Relaxed structures from a DFT study of SiH2CH3 adsorbed on Si-terminated PtSi(011) (axes b < a < c) precovered with 5.1 F per nm²

They can include metastable forms and reference structures, such as a clean host or a free molecule. Learned potentials proposed many of the starting structures, and made any amorphous part.

A slab (CF8H5Pt48Si49), relaxed in rev-vdW-DF2 with the first 48 atoms held:
111
Lattice="13.2958 0 0 -5.9615 11.8844 0 0 0 25" pbc="T T F"
Si 6.135 1.099 6
Si 12.101 1.52 6
Si 1.321 4.07 6
Si 7.286 4.491 6
Si -3.494 7.041 6
Si 2.472 7.462 6
Si 4.988 10.012 6
Si -2.342 10.433 6
Pt 3.877 0.831 6.859
Pt 8.06 2.352 6.859
Pt -0.938 3.802 6.859
Pt 3.245 5.323 6.859
Pt 7.544 6.773 6.859
Pt -1.569 8.294 6.859
Pt 2.729 9.744 6.859
Pt 6.912 11.265 6.859
Pt 10.164 0.376 7.21
Pt 1.167 1.826 7.21
Pt 5.35 3.347 7.21
Pt 9.648 4.797 7.21
Pt 0.535 6.318 7.21
Pt 4.834 7.768 7.21
Pt -4.279 9.289 7.21
Pt 0.019 10.739 7.21
Si 7.906 0.108 8.069
Si 10.422 2.658 8.069
Si 3.091 3.079 8.069
Si 5.607 5.629 8.069
Si -1.723 6.051 8.069
Si 0.793 8.601 8.069
Si 6.758 9.022 8.069
Si -4.021 11.572 8.069
Si 4.608 0.151 9.099
Si 7.124 2.701 9.099
Si -0.206 3.122 9.099
Si 2.31 5.672 9.099
Si 8.275 6.093 9.099
Si -2.505 8.643 9.099
Si 3.461 9.065 9.099
Si 5.977 11.615 9.099
Pt 0.567 0.984 9.958
Pt 4.866 2.433 9.958
Pt 9.049 3.955 9.958
Pt 0.051 5.405 9.958
Pt 4.234 6.926 9.958
Pt 8.533 8.376 9.958
Pt -0.58 9.897 9.958
Pt 3.719 11.347 9.958
Pt 6.952 0.449 10.26
Pt 11.179 1.955 10.271
Pt 2.122 3.439 10.27
Pt 6.359 4.927 10.261
Pt -2.695 6.405 10.26
Pt 1.555 7.905 10.288
Pt 5.782 9.383 10.269
Pt -3.27 10.872 10.266
Si 2.849 1.298 11.074
Si 8.934 1.638 11.066
Si -1.965 4.265 11.076
Si 4.11 4.624 11.073
Si 6.512 7.242 11.069
Si -0.699 7.593 11.057
Si 7.779 10.56 11.07
Si 1.736 10.195 11.181
Si -0.471 1.205 12.291
Si 5.498 1.61 12.276
Si 8.024 4.178 12.279
Si 0.695 4.591 12.289
Si 3.178 7.179 12.31
Si 9.181 7.567 12.278
Si -1.608 10.134 12.272
Si 4.327 10.524 12.322
Pt 5.673 3.923 13.035
Pt -3.955 9.882 13.05
Pt 0.391 11.308 13.036
Pt 10.477 0.956 13.063
Pt 7.805 1.897 13.138
Pt 1.516 2.388 13.075
Pt 10.009 5.358 13.06
Pt 7.229 6.356 13.149
Pt 0.853 6.909 13.063
Pt -1.817 7.833 13.132
Pt 5.183 8.318 13.057
Pt 3.543 0.421 13.167
Pt -1.257 3.391 13.172
Pt 2.996 4.867 13.163
Pt 6.659 10.802 13.156
Pt 2.451 9.351 13.515
Si 1.279 0.143 14.101
Si 3.77 2.716 14.097
Si 9.765 3.115 14.089
Si -1.046 5.693 14.095
Si 4.976 6.049 14.078
Si 7.464 8.656 14.072
Si 0.098 9.1 14.091
Si 2.617 11.695 14.193
F 7.722 8.479 15.648
F -0.392 9.219 15.616
F 1.017 0.259 15.68
F 4.027 2.559 15.672
F 9.497 3.252 15.664
F -0.814 5.545 15.675
F 4.847 6.106 15.677
F 2.782 11.877 15.784
Si 2.852 8.787 15.917
H 2.618 7.32 16.062
H 5.313 8.56 16.333
H 4.842 10.283 16.256
C 4.532 9.284 16.59
H 1.8 9.494 16.698
H 4.44 9.311 17.689

A slab (CF8H5Pt48Si49), relaxed in rev-vdW-DF2 with the first 48 atoms held:
111
Lattice="13.2958 0 0 -5.9615 11.8844 0 0 0 25" pbc="T T F"
Si 6.135 1.099 6
Si 12.101 1.52 6
Si 1.321 4.07 6
Si 7.286 4.491 6
Si -3.494 7.041 6
Si 2.472 7.462 6
Si 4.988 10.012 6
Si -2.342 10.433 6
Pt 3.877 0.831 6.859
Pt 8.06 2.352 6.859
Pt -0.938 3.802 6.859
Pt 3.245 5.323 6.859
Pt 7.544 6.773 6.859
Pt -1.569 8.294 6.859
Pt 2.729 9.744 6.859
Pt 6.912 11.265 6.859
Pt 10.164 0.376 7.21
Pt 1.167 1.826 7.21
Pt 5.35 3.347 7.21
Pt 9.648 4.797 7.21
Pt 0.535 6.318 7.21
Pt 4.834 7.768 7.21
Pt -4.279 9.289 7.21
Pt 0.019 10.739 7.21
Si 7.906 0.108 8.069
Si 10.422 2.658 8.069
Si 3.091 3.079 8.069
Si 5.607 5.629 8.069
Si -1.723 6.051 8.069
Si 0.793 8.601 8.069
Si 6.758 9.022 8.069
Si -4.021 11.572 8.069
Si 4.608 0.151 9.099
Si 7.124 2.701 9.099
Si -0.206 3.122 9.099
Si 2.31 5.672 9.099
Si 8.275 6.093 9.099
Si -2.505 8.643 9.099
Si 3.461 9.065 9.099
Si 5.977 11.615 9.099
Pt 0.567 0.984 9.958
Pt 4.866 2.433 9.958
Pt 9.049 3.955 9.958
Pt 0.051 5.405 9.958
Pt 4.234 6.926 9.958
Pt 8.533 8.376 9.958
Pt -0.58 9.897 9.958
Pt 3.719 11.347 9.958
Pt 6.943 0.465 10.268
Pt 11.178 1.954 10.273
Pt 2.127 3.45 10.287
Pt 6.34 4.93 10.258
Pt -2.687 6.406 10.256
Pt 1.555 7.889 10.268
Pt 5.791 9.383 10.269
Pt -3.269 10.862 10.26
Si 2.86 1.295 11.056
Si 8.938 1.643 11.075
Si -1.948 4.261 11.08
Si 6.513 7.234 11.066
Si -0.686 7.581 11.067
Si 1.708 10.203 11.072
Si 7.786 10.557 11.075
Si 4.095 4.635 11.179
Si -0.454 1.201 12.291
Si 5.542 1.619 12.27
Si 8.027 4.151 12.274
Si 0.747 4.573 12.311
Si 3.222 7.1 12.324
Si 9.183 7.563 12.279
Si -1.592 10.115 12.28
Si 4.379 10.523 12.29
Pt 5.698 3.933 13.033
Pt 10.011 5.349 13.022
Pt 3.577 0.403 13.133
Pt 10.509 0.944 13.078
Pt 1.553 2.371 13.054
Pt 7.243 6.344 13.142
Pt 0.867 6.874 13.056
Pt -1.808 7.831 13.138
Pt 5.208 8.314 13.054
Pt -3.943 9.867 13.059
Pt 0.402 11.291 13.059
Pt 7.843 1.87 13.168
Pt -1.236 3.384 13.18
Pt 2.427 9.311 13.155
Pt 6.685 10.799 13.17
Pt 3.026 4.879 13.512
Si 1.315 0.134 14.09
Si 3.857 2.679 14.083
Si 9.788 3.108 14.098
Si -1.086 5.69 14.093
Si 7.455 8.642 14.086
Si 0.155 9.056 14.082
Si 2.648 11.607 14.103
Si 5.022 6.106 14.187
F 4.201 2.312 15.61
F 1.085 0.281 15.672
F 9.523 3.276 15.671
F -1.085 5.687 15.698
F 7.695 8.469 15.662
F -0.104 9.181 15.66
F 2.871 11.426 15.681
H 0.875 4.284 15.818
Si 2.155 5.05 15.845
F 5.084 6.369 15.775
H 1.854 6.504 16.039
C 3.151 4.433 17.313
H 4.221 4.666 17.267
H 3.025 3.353 17.452
H 2.728 4.948 18.191
